Simulation summary

## GeSn3O4 (P4mm)
vdW-DF-cx results
harmonic average of the effective mass of holes over crystal directions: 1.712 m_e